At the PBEsol on HSE06 bands + spin-orbit coupling level, LiBiS2 (R-3m) (-0.75% biaxial strain in the (0001) plane) shows a 300 K electron mobility averaged over x, y and z of 71.69 cm² V⁻¹ s⁻¹, a mean electron mobility in the plane of strain at 300 K of 95.50 cm² V⁻¹ s⁻¹, an electron mobility μe normal to the strain plane at 300 K of 24.07 cm² V⁻¹ s⁻¹, a μh (300 K, directional average) of 24.73 cm² V⁻¹ s⁻¹, an average hole mobility in the strained plane at 300 K of 18.63 cm² V⁻¹ s⁻¹ and a hole mobility μh normal to the plane of strain at 300 K of 36.93 cm² V⁻¹ s⁻¹.
At the r²SCAN level, MoPtO4 (I41md) (remark: without LO-TO splitting) shows a highest Γ-point phonon frequency of 697 cm⁻¹.
According to PET-MAD-S 1.6 (machine-learned potential), WCo (Pmma) (-0.75% biaxial strain in the (001) plane) has a volume of 13 Å^3/atom.
According to GGA-PBEsol, Li2HgSiSe2Te2 (Fmm2) (+2.4% shear strain between [010] and [100]) has a lowest Γ-point phonon frequency excluding acoustic modes (imaginary reported as negative) of 25.08 cm⁻¹.
At the r²SCAN level, ZrTi2Co6Ge3 (Immm) shows a volume of 13 Å^3/atom.
At the PET-MAD-S 1.6 (machine-learned potential) level, Mo2RhAl9 (P312) shows an elastic constant C44 of 89.14 GPa, a Poisson's ratio (Voigt–Reuss–Hill average) of 0.246, a longitudinal sound velocity vl (polycrystalline) of 6.607 km/s, a speed of sound (shear waves, polycrystal) of 3.836 km/s and a Debye temperature (elastic) of 514.1 K.
At the HSE level, MgCd3S2Se2 (R3m) (-2% biaxial strain in the (0001) plane) shows an out-of-plane strain ε⊥ for the (0001) orientation of 1.601 %.
According to r²SCAN, K2ScSbTe3S (Pm) (-1.2% uniaxial strain along [001]) has a static k value of 21.
According to Stillinger-Weber (force field), CdHg4S4Se (R3m) (remark: without LO-TO splitting) has a highest Γ-point phonon frequency of 349 cm⁻¹.
According to PET-MAD-S 1.6 (machine-learned potential), RbAg2F3 (Immm) (remark: without LO-TO splitting) has a highest Γ-point phonon frequency of 300 cm⁻¹.
At the r²SCAN level, WIr3 (Pm-3m) shows a lowest Γ-point phonon frequency excluding acoustic modes (imaginary reported as negative) of 103.4 cm⁻¹.
At the HSE level, CsCl-type CoFe shows a DOS within ~0.4 eV of EF of 0.157 states/eV per atom, an electron spin polarization in an energy window around EF of 71.98 % and a maximum site-projected spin moment of 3.334 μB. Experimentally, it has an ordered moment of 2.9 μB (for Fe, ordered alloy, neutron diffraction and magnetometer).
At the GGA-PBEsol level, SrGaTaO5 (C2/c) shows a speed of sound (shear waves, polycrystal) of 2.786 km/s and a Debye temperature (elastic) of 388.7 K.
At the PET-MAD-S 1.6 (machine-learned potential) level, Ga2AlB3N2As4 (Cm) shows a lowest Γ-point phonon frequency excluding acoustic modes (imaginary reported as negative) of 69.52 cm⁻¹.
According to GGA-PBEsol, Sr4GeS5 (I4) (at 4 GPa) (remark: without LO-TO splitting) has a highest Γ-point phonon frequency of 262 cm⁻¹.
At the GGA-PBEsol level, ZrTiCu2Si4 (P4mm) shows an electron-phonon resistivity at 300 K of 29 micro-ohm cm.
At the LDA level, InAlGa2AsSb3 (Pm) shows an enthalpy of mixing ΔH_mix from the Pm end members InAl3AsSb3 and InGa3AsSb3 of 1.640 meV/atom.
According to GGA-PBEsol, Pb2SnSSe2 (P-3m1) (+1% biaxial strain in the (10-10) plane) has a lowest Γ-point phonon frequency excluding acoustic modes (imaginary reported as negative) of 38.26 cm⁻¹.
According to AM05, InGa2P3 (Pmm2) (remark: doubtful: it includes the strain energy of another functional's geometry) has a ΔHf of -0.3 eV atom⁻¹.
According to GGA-PBEsol, PtAsTe (Pmn21) has a volume of 22 Å^3/atom.
At the PET-OMat-S (machine-learned potential) level, RbTlS (P3m1) shows a volume of 37 Å^3/atom.
According to HSE, Ir4BiSb3P4 (P1) has a volume of 19 Å^3/atom.
According to r²SCAN, HfTaNb (Imma) (on the lattice of HfTaW) has a nearest-neighbor distance averaged over all atoms of 2.852 Å and a mean Nb-site bond distance (CN = 6) of 2.702 Å.
According to LDA, 312 MAX phase Ti3C2Sn has a volume of 13 Å^3/atom.